compound & space group & system & method & remark & work function [eV] \\
\hline
Ta2WO6 & No. 136 & (001) facet, thickness t = 16.9 Å & r²SCAN & - & 3.68 \\
Ca2Au6Sb & No. 164 & (10-10) facet, thickness t = 5.5 Å & r2SCAN+rVV10 & - & 4.00 \\
ZrTi2V2N5 & I4/mmm & (110) surface, 8.5 Å film & GGA-PBEsol & - & 2.94 \\
Y4AgZn & No. 123 & (110) facet, thickness t = 5.0 Å & HLE17 & - & 3.17 \\
HfIr2Zn & No. 225 & (110) facet, thickness t = 6.6 Å & r²SCAN & - & 4.58 \\
Ta4Rh & - & (110) thin film, film thickness ~10 Å, {310}-oriented with respect to the parent cubic axes, Ti in place of the outermost Ta & TASK & - & 3.17 \\
YRh2B2C & I4/mmm & (100) surface, 3.7 Å film & r2SCAN+SOC & - & 4.14 \\
Ru6Pt & No. 166 & (11-20) facet, thickness t = 4.0 Å & optB88-vdW & - & 4.93 \\
TaSiP & No. 129 & (100) facet, thickness t = 10.2 Å & r²SCAN & - & 4.63 \\
TaMo5 & P-3m1 & (10-10) surface, 15.5 Å film & HSEsol+SOC & - & 4.10 \\
La3Au2As4 & No. 12 & (110) facet, thickness t = 7.9 Å & r2SCAN+rVV10 & - & 3.95 \\
Ba3Ca & P-6m2 & (11-20) surface, 6.3 Å film & r²SCAN & doubtful: a label or description may not fit the structure that was computed & 2.38 \\
ScRuNiSi2 & No. 119 & (100) facet, thickness t = 11.5 Å & r²SCAN & - & 4.49 \\
CoNi2Sn4 & No. 12 & (110) facet, thickness t = 7.6 Å & GAM & - & 4.25 \\
HfTaC2 & No. 129 & (100) facet, thickness t = 9.6 Å & r²SCAN & - & 3.70 \\
Au5Ag & No. 189 & (10-10) facet, thickness t = 17.2 Å & HSE & - & 4.89 \\